DFT results

| Crystal | Space group | System | Functional | Remark | Result |
|---|---|---|---|---|---|
| MoSeTe | Pmma | Bi-for-Mo substitution (Bi_Mo) (next to 2 Se and 4 Te), 1 in 8 | optB88-vdW | doubtful: the moment doesn't fit the electron count, so bands are partly filled on this k-mesh | total magnetization of the cell 0.523 μ_B; maximum site-projected spin moment 0.066 μ_B |
| cubic lithium antimonide | - | neutral Li vacancy (V_Li) (next to 8 Li), 32-atom cell | HSEsol | doubtful | total magnetization of the cell 0.246 μ_B; maximum site-projected spin moment 0.017 μ_B |
| stishovite (SiO2) | P42/mnm | neutral Si vacancy, under -3.6% of biaxial strain in the (001) plane, 24-atom cell | WC | doubtful: the moment doesn't fit the electron count, so bands are partly filled on this k-mesh | total magnetization of the cell 3.471 μ_B; maximum site-projected spin moment 0.561 μ_B |
| lithium hexafluoroferrate | P-31m | neutral Li vacancy (V_Li) (site 1 of 2), 30-atom cell | vdW-DF-C09 | - | total magnetization of the cell 14 μ_B; maximum site-projected spin moment 3.868 μ_B |
| Hg6S2Se3Te | P3m1 | N-for-S substitution (N_S) (site 2 of 2), 1 in 8 | PBE+D3(BJ) | doubtful | total magnetization of the cell 0.001 μ_B; maximum site-projected spin moment 0.000 μ_B |
| GaAl3O6 | R3 | neutral Ga vacancy (V_Ga), 40-atom cell | DFT-LDA | - | total magnetization of the cell 3 μ_B; maximum site-projected spin moment 0.422 μ_B |
| AlPb2NbO6 | Pmm2 | N substituting for O (site 4 of 5), 8.33% N | rSCAN | - | total magnetization of the cell 1 μ_B; maximum site-projected spin moment 0.517 μ_B |
| thallium bismuth selenide | R-3m | Co-for-Tl substitution (Co_Tl), under +2% of biaxial strain in the (0001) plane (on the ordered crystal's own axes), 1 in 7 | DFT (PBEsol) | doubtful: the moment doesn't fit the electron count, so bands are partly filled on this k-mesh | total magnetization of the cell 2.249 μ_B; maximum site-projected spin moment 1.776 μ_B |
| barium aluminum tantalate | P4/mmm | Ge-for-Al substitution (Ge_Al), 1 in 4 | DFT (PBEsol) | doubtful | total magnetization of the cell 0.108 μ_B; maximum site-projected spin moment 0.021 μ_B |
| HfGeO4 | I41/a | Bi substituting for Ge, 1 in 4 | DFT (PBE) | - | total magnetization of the cell 0.958 μ_B; maximum site-projected spin moment 0.145 μ_B |
| BiSbS3 | - | Sn substituting for Bi in a sheet, 1 in 4 | HSEsol | doubtful | total magnetization of the cell 0.500 μ_B; maximum site-projected spin moment 0.125 μ_B |
| Cr2AgTe4 | I41/amd | Bi-for-Ag substitution (Bi_Ag), 1 in 4 | DFT (PBEsol) | - | total magnetization of the cell 22.54 μ_B; maximum site-projected spin moment 2.954 μ_B |
| cesium iodide | Fm-3m | neutral Cs vacancy (V_Cs), 32-atom cell | PBEsol+D3(BJ) | doubtful: the moment doesn't fit the electron count, so bands are partly filled on this k-mesh | total magnetization of the cell 0.838 μ_B; maximum site-projected spin moment 0.054 μ_B |
| zinc-blende gallium phosphide | - | neutral Ga on the P site (Ga_P), 32-atom cell | r2SCAN+D3(BJ) | doubtful: the moment doesn't fit the electron count, so bands are partly filled on this k-mesh | total magnetization of the cell 0.889 μ_B; maximum site-projected spin moment 0.122 μ_B |
| MgNiO2 | R-3m | neutral Ni vacancy (V_Ni), 28-atom cell | DFT (PBE) | - | total magnetization of the cell 9.999 μ_B; maximum site-projected spin moment 1.309 μ_B |
| AlBN2 | R3m | neutral Al vacancy, 28-atom cell | r2SCAN meta-GGA | - | total magnetization of the cell 3 μ_B |
| anatase-type zirconia | I41/amd | neutral Zr vacancy (V_Zr), 30-atom cell | DFT (PBEsol) | - | total magnetization of the cell 4 μ_B; maximum site-projected spin moment 0.560 μ_B |
| ScAlN2 | R3m | neutral Al vacancy (V_Al), 28-atom cell | DFT (PBE) | - | total magnetization of the cell 3 μ_B; maximum site-projected spin moment 0.480 μ_B |
| LiFeTiO4 | C2 | neutral O interstitial, 28-atom cell | DFT (PBE) | - | total magnetization of the cell 0.001 μ_B; maximum site-projected spin moment 3.704 μ_B |
| GeSi2O6 | C2 | Al-for-Si substitution (Al_Si), 25% Al | r2SCAN meta-GGA | - | total magnetization of the cell 1 μ_B; maximum site-projected spin moment 0.232 μ_B |
| 4H-silicon carbide | - | Al-for-Si substitution (Al_Si) (site 1 of 2), under +1% of biaxial strain in the (0001) plane, 1 in 16 | DFT-LDA | doubtful | total magnetization of the cell 0.067 μ_B; maximum site-projected spin moment 0.016 μ_B |
| Mo3CrN4 | P-3m1 | vanadium-for-Cr substitution, 1 in 4 | DFT (PBE) | doubtful | total magnetization of the cell 0.454 μ_B; maximum site-projected spin moment 0.547 μ_B |
| Bi2Sb2S3Te3 | - | Sn substituting for Bi in a sheet, 1 in 4 | DFT (PBEsol) | doubtful: the moment doesn't fit the electron count, so bands are partly filled on this k-mesh | total magnetization of the cell 0.551 μ_B; maximum site-projected spin moment 0.089 μ_B |
| open-framework Si (Si24) | Cmcm | neutral Si vacancy (site 1 of 3), 36-atom cell | rSCAN | doubtful: the moment doesn't fit the electron count, so bands are partly filled on this k-mesh | total magnetization of the cell 1.547 μ_B; maximum site-projected spin moment 0.220 μ_B |
| rock-salt lithium hydride | - | Pb-for-Li substitution (Pb_Li), 1 in 27 | DFT (PBEsol) | doubtful | total magnetization of the cell 0.085 μ_B; maximum site-projected spin moment 0.004 μ_B |
| Mg2GeHfO6 | R3 | neutral Ge vacancy (V_Ge), 40-atom cell | r2SCAN+rVV10 | - | total magnetization of the cell 4 μ_B; maximum site-projected spin moment 0.634 μ_B |
| W2Mo2SSe7 | Cm | vanadium-for-Mo substitution (site 2 of 2), 25% V | DFT-LDA | doubtful: the moment doesn't fit the electron count, so bands are partly filled on this k-mesh | total magnetization of the cell 0.548 μ_B; maximum site-projected spin moment 0.201 μ_B |
| S | P3121 | Sb substituting for S, 1 in 27 | DFT-LDA | - | total magnetization of the cell 1 μ_B; maximum site-projected spin moment 0.288 μ_B |
| Ti5SiN8 | I-4 | neutral Li interstitial (Li_i), 28-atom cell | r2SCAN meta-GGA | doubtful | total magnetization of the cell 0.185 μ_B; maximum site-projected spin moment 0.025 μ_B |
| MgCd2Zn3O6 | P3m1 | neutral Cd vacancy (site 2 of 2), 36-atom cell | PBE+D3(BJ) | doubtful: the moment doesn't fit the electron count, so bands are partly filled on this k-mesh | total magnetization of the cell 0.788 μ_B; maximum site-projected spin moment 0.115 μ_B |
| GeBi2Sb2Se7 | P3m1 | Sn-for-Bi substitution (Sn_Bi) (site 1 of 2), 1 in 6 | HSE03 | doubtful | total magnetization of the cell 0.500 μ_B; maximum site-projected spin moment 0.093 μ_B |
| zirconium diselenide | P21/c | Ta-for-Zr substitution (Ta_Zr), 12.5% Ta | DFT-LDA | doubtful: the moment doesn't fit the electron count, so bands are partly filled on this k-mesh | total magnetization of the cell 0.560 μ_B; maximum site-projected spin moment 0.241 μ_B |